DFT results

formula; system; theory; remark; polar cation–anion offset (out of plane, cation plane no. 1) [Å]; polar cation–anion offset (out of plane, cation plane no. 2) [Å]; polar cation–anion offset (out of plane, cation plane no. 3) [Å]; polar cation–anion offset (out of plane, cation plane no. 4) [Å]; polar cation–anion offset (out of plane, cation plane no. 5) [Å]; polar cation–anion offset (out of plane, cation plane no. 6) [Å]
wurtzite-phase Al0.67Sc0.33N (0001) layer between two grounded Ti-terminated TiN (111) contacts; 8 cation planes thick, ordered alloy with zigzag chains of the rarer cation, rock-salt TiN strained to fit the film, single domain, with Si in place of all the outermost cations at its top interface, polarized away from the top interface, planes counted from the interface that the polarization points away from; r²SCAN+rVV10; "not checked against measurements; the electrode is strained by up to 5.6%; an interface reacted"; 1.09; 0.59; 0.57; 0.56; 0.57; 0.57
wurtzite-phase Al0.67Sc0.33N(0001) layer between two platinum (111) contacts held at the same potential; 8 cation planes thick, ordered alloy with zigzag chains of the rarer cation, fcc Pt strained to fit the film, abrupt single-domain model, with Ti in place of the metal of the electrode's first plane at its top interface, polarized away from the top interface, planes counted from the interface that the polarization points away from; r²SCAN+rVV10; "not checked against measurements; an electrode reconstructed"; 0.65; 0.54; 0.55; 0.56; 0.55; 0.55
wurtzite-phase ZnO(0001) layer between two tantalum (110) contacts held at the same potential; 8 cation planes thick, bcc Ta strained to fit the film, single domain, planes counted from the interface that the polarization points away from; r²SCAN+rVV10; "not checked against measurements; an electrode reconstructed; an interface reacted"; 1.82; 0.68; 0.66; 0.65; 0.64; 0.63
a shorted capacitor of wurtzite Al0.67Sc0.33N (0001) between Mo(110) electrodes; 8 cation planes thick, ordered alloy with zigzag chains of the rarer cation, bcc Mo strained to fit the film, abrupt single-domain model, polarized from bottom to top, with one N moved from the film's outermost layer into the electrode at the bottom interface, one per 83 Å², neutral cell, planes counted from the interface that the polarization points away from; r²SCAN+rVV10; not checked against measurements; 0.50; 0.51; 0.51; 0.52; 0.52; 0.52